First-principles data

r²SCAN gives La5Pt2As (space group I4/mcm) a minimum La–Pt interatomic distance of 3.02 angstrom and a minimum La–As interatomic distance of 3.31 angstrom.
r²SCAN predicts that SrCa3IrO6 (space group C2, monoclinic) has a minimum Ir–O interatomic distance of 2.01 angstrom, a minimum Ca–O interatomic distance of 2.30 angstrom and a minimum Sr–O interatomic distance of 2.49 angstrom.
r²SCAN predicts that Zr2Ni3CuAl2 (space group P3m1, trigonal) has a minimum Ni–Al interatomic distance of 2.43 angstrom, a minimum Cu–Al interatomic distance of 2.50 angstrom and a minimum Zr–Ni interatomic distance of 2.62 angstrom.
r²SCAN+rVV10 predicts that CsAuNpTe3 (space group Cmcm) has a minimum Au–Te interatomic distance of 2.74 angstrom, a minimum Np–Te interatomic distance of 3.04 angstrom and a minimum Cs–Te interatomic distance of 3.81 angstrom.
r²SCAN predicts that Mg8Ni2Pd (space group C2/m) has a minimum Mg–Ni interatomic distance of 2.62 angstrom and a minimum Mg–Pd interatomic distance of 2.71 angstrom.
r²SCAN gives SrAu9In2 (space group R-3m) a first-neighbor distance r(Au–Au) of 2.76 angstrom, a minimum Au–In interatomic distance of 3.22 angstrom and a minimum Sr–Au interatomic distance of 3.26 angstrom.
r²SCAN+rVV10 gives C7H7CuINO2 (space group P21/c, monoclinic) a minimum H–O interatomic distance of 1.02 angstrom, a minimum H–C interatomic distance of 1.08 angstrom, a minimum C–O interatomic distance of 1.23 angstrom, a minimum N–C interatomic distance of 1.34 angstrom, a first-neighbor distance r(C–C) of 1.38 angstrom and a minimum N–Cu interatomic distance of 1.99 angstrom.
r²SCAN gives ThPa3O8 (space group R-3m) a minimum Pa–O interatomic distance of 2.35 angstrom and a minimum Th–O interatomic distance of 2.40 angstrom.
r²SCAN predicts that SrCuIn (space group P21/m, monoclinic) has a first-neighbor distance r(Cu–Cu) of 2.62 angstrom, a minimum Cu–In interatomic distance of 2.67 angstrom and a minimum Sr–Cu interatomic distance of 2.97 angstrom.
r²SCAN gives La11Zn4Al9 (space group Cmmm, orthorhombic) a first-neighbor distance r(Al–Al) of 2.86 angstrom, a minimum Zn–Al interatomic distance of 2.89 angstrom, a minimum La–Zn interatomic distance of 3.06 angstrom, a first-neighbor distance r(La–La) of 3.17 angstrom and a minimum La–Al interatomic distance of 3.28 angstrom.
r²SCAN+U predicts that Cs2UBr5Cl (space group I4mm, tetragonal) has a minimum U–Cl interatomic distance of 2.61 angstrom, a minimum U–Br interatomic distance of 2.78 angstrom and a minimum Cs–Br interatomic distance of 3.93 angstrom.
r²SCAN gives K3Na(BO3)2 (space group P-3m1, trigonal) a minimum B–O interatomic distance of 1.36 angstrom, a minimum Na–O interatomic distance of 2.43 angstrom and a minimum K–O interatomic distance of 2.69 angstrom.
r²SCAN predicts that Ti6MoIr5 (space group Cmmm, orthorhombic) has a minimum Ti–Ir interatomic distance of 2.66 angstrom and a minimum Ti–Mo interatomic distance of 2.66 angstrom.
r²SCAN gives Ba2Pt6SnB (space group R-3m) a minimum Pt–B interatomic distance of 2.15 angstrom, a minimum Pt–Sn interatomic distance of 2.70 angstrom and a minimum Ba–Pt interatomic distance of 3.25 angstrom.
r²SCAN predicts that Sc4SnGeN2 (space group P-6m2) has a minimum Sc–N interatomic distance of 2.23 angstrom, a minimum Sc–Ge interatomic distance of 2.87 angstrom and a minimum Sc–Sn interatomic distance of 3.07 angstrom.
r²SCAN gives Cu14Sc14O37 (space group P1) a minimum Cu–O interatomic distance of 1.80 angstrom and a minimum Sc–O interatomic distance of 2.04 angstrom.
r²SCAN+rVV10 predicts that CuCdCl4·4H2O (space group P-1, triclinic) has a minimum O–H interatomic distance of 0.97 angstrom, a minimum Cu–O interatomic distance of 1.93 angstrom, a minimum H–Cl interatomic distance of 2.25 angstrom, a minimum Cu–Cl interatomic distance of 2.32 angstrom and a minimum Cd–Cl interatomic distance of 2.60 angstrom.
r²SCAN gives MgTi5Rh6 (space group Immm, orthorhombic) a minimum Ti–Rh interatomic distance of 2.63 angstrom and a minimum Mg–Rh interatomic distance of 2.70 angstrom.
r²SCAN predicts that DyPt2Si (space group Pnma) has a minimum Pt–Si interatomic distance of 2.47 angstrom and a minimum Dy–Si interatomic distance of 2.96 angstrom.
r²SCAN+rVV10 gives C9H12ClN (space group P-1, triclinic) a minimum C–H interatomic distance of 1.08 angstrom, a minimum C–N interatomic distance of 1.35 angstrom and a minimum H–Cl interatomic distance of 2.39 angstrom.
r²SCAN gives CaPaAsO2 (space group I4mm, tetragonal) a minimum Pa–O interatomic distance of 2.19 angstrom, a minimum Ca–O interatomic distance of 2.34 angstrom and a minimum Pa–As interatomic distance of 3.17 angstrom.
r²SCAN gives D023 titanium trialuminide a first-neighbor distance r(Al–Al) of 2.74 angstrom and a minimum Ti–Al interatomic distance of 2.74 angstrom.
r²SCAN+rVV10 predicts that C16H9NO6 (space group Pc, monoclinic) has a minimum H–O interatomic distance of 1.01 angstrom, a minimum C–H interatomic distance of 1.08 angstrom, a minimum C–O interatomic distance of 1.21 angstrom, a minimum O–N interatomic distance of 1.23 angstrom and a first-neighbor distance r(C–C) of 1.38 angstrom.
r²SCAN+rVV10 gives Na2CaCeTe4 (space group P2/m) a minimum Ce–Te interatomic distance of 3.05 angstrom, a minimum Ca–Te interatomic distance of 3.15 angstrom and a minimum Na–Te interatomic distance of 3.17 angstrom.
r²SCAN+U+rVV10 predicts that Cs2Mn3Br8 (space group C2/m, monoclinic) has a minimum Mn–Br interatomic distance of 2.66 angstrom and a minimum Cs–Br interatomic distance of 3.49 angstrom.
r²SCAN gives YCuOS (space group P21, monoclinic) a minimum Cu–S interatomic distance of 2.12 angstrom and a minimum Y–O interatomic distance of 2.24 angstrom.
r²SCAN predicts that Mn3Zr3S8 (space group R-3m) has a minimum Mn–S interatomic distance of 2.37 angstrom and a minimum Zr–S interatomic distance of 2.59 angstrom.
r²SCAN gives Mg2PtAu (space group P4/mmm, tetragonal) a minimum Mg–Au interatomic distance of 2.78 angstrom and a minimum Mg–Pt interatomic distance of 2.78 angstrom.
r²SCAN predicts that Sc2Co3Si4 (space group Cmce, orthorhombic) has a minimum Co–Si interatomic distance of 2.30 angstrom and a minimum Sc–Co interatomic distance of 2.72 angstrom.
r²SCAN predicts that Cr2PdAu6 (space group C2/m) has a first-neighbor distance r(Au–Au) of 2.78 angstrom, a minimum Cr–Au interatomic distance of 2.82 angstrom and a minimum Pd–Au interatomic distance of 2.82 angstrom.
r²SCAN gives ScO (scandium(II) oxide) (space group R-3m, rhombohedral) a minimum Sc–O interatomic distance of 2.03 angstrom.
r²SCAN+rVV10 predicts that KGdSeS (space group R3m, rhombohedral) has a minimum Gd–S interatomic distance of 2.80 angstrom, a minimum Gd–Se interatomic distance of 2.89 angstrom and a minimum K–S interatomic distance of 3.20 angstrom.